DFT results

DFT (r2SCAN) predicts that vacant O site in low-density amorphous InGaZnO₄ (mass density 5.53 g/cm³) (number of atoms: 168, sample index: 1) (remark: a learned potential made the glass; not checked against measurements; the RPA puts such levels lower in energy) has a defect level +2/0 below EC (positive = below the CBM), with each charge state at its minimum-energy site of -0.29 eV.
rev-vdW-DF2 predicts that a complex of substitutional In_B and a neighboring H adatom in an isolated h-BN monolayer (remark: the conduction band edge is a weakly bound state; such values missed their lab check) has a (0/−1) level's depth below the conduction band minimum of 2.36 eV.
hybrid DFT (HSE06) predicts that oxygen vacancy in amorphous In–Ga–Zn–O (In:Ga:Zn = 2:1:1) (averaged over sites) (remark: a learned potential made the glass; not checked against measurements; the RPA puts such levels lower in energy; some of its traps are shallow in r2SCAN, and may ionise in a larger cell) has a (+2/0) level's depth below the conduction band minimum of -0.26 eV, an energy of the conduction band minimum relative to the (+2/0) transition level, after any downhill hop at each charge of -0.43 eV and an ε(+2/0) below the CBM, with both charge states at the same site of -0.01 eV.
DD-PBE0 gives N occupying the oxygen site in amorphous 2:3:1 In-Ga-Zn oxide (on a threefold-coordinated O site with Ga (1.81, 1.87 Å) and In (2.25 Å) neighbors in the pristine host) (remark: a learned potential made the glass; not checked against measurements, and a related check on crystals missed; one site in one model) a (+1/−1) level's depth below the conduction band minimum of 1.61 eV and a (+1/−1) level relative to the valence band maximum of 2.00 eV.
DD-PBE0 predicts that N on O's site in amorphous Ga-Zn oxide (Ga:Zn = 1:5) (at an O site originally bonded to Zn at 1.82 Å, Zn at 2.05 Å, Zn at 2.12 Å, Zn at 2.18 Å) (remark: a learned potential made the glass; not checked against measurements, and a related check on crystals missed; one site in one model) has a (+1/−1) level's depth below the conduction band minimum of 1.76 eV and a (+1/−1) level relative to the valence band maximum of 1.80 eV.